First-principles data

At the LC-ωPBE level, a C DB backed by three Si atoms near the interface of SiO2 with the polar faces of 4H-SiC, interface model 2 (0.8 Å into the 4H-SiC from interface 2, the C face, (000-1), of 4H-SiC against SiO2, total charge 0, reaction: C• + H2 → C-H + H) (remark: one path at one site in one model; the start is hardly a minimum; the same calculation in HSE06 missed its lab check) shows an energy of the initial state with respect to the neutral dangling bond plus free H2 of 1.00 eV.

At the r²SCAN+rVV10 level, a Si dangling bond (backed by two O and one Ge) near the interface of SiO2 on Ge(001) (1.1 Å into the amorphous SiO2 from interface 2, total charge 0, reaction: Si• + H2 → Si-H + H) (remark: one path at one site in one model; the bonds that change differ from those named; the released atom ends up bonded, not free; an end point may not be fully relaxed; the path dips below its start; the same calculation in HSE06 missed its lab check) shows an energy of the initial state with respect to the neutral dangling bond plus free H2 of -0.71 eV.

According to r2SCAN meta-GGA, an N dangling bond (backed by two Si) near the interface of Si3N4 on GaN(1-100) (3.4 Å into the amorphous Si3N4 from interface 2, total charge 0, reaction: N• + H2 → N-H + H) (remark: one path at one site in one model; the released atom ends up bonded, not free; not checked against measurements) has an energy of the initial state with respect to the neutral dangling bond plus free H2 of 0.45 eV.

At the r²SCAN+rVV10 level, a Si dangling bond (backed by two Si and one O) near the interface of Al-doped HfO2/SiO2 on Si(001) (0.4 Å into the Si from interface 4, the lower (001) face of Si against SiO2, total charge 0, reaction: Si• + H2 → Si-H + H) (remark: one path at one site in one model; the released atom ends up bonded, not free; an end point may not be fully relaxed; the path dips below its start; the reactants have a lower arrangement; the same calculation in HSE06 missed its lab check) shows an energy of the initial state with respect to the neutral dangling bond plus free H2 of 0.09 eV.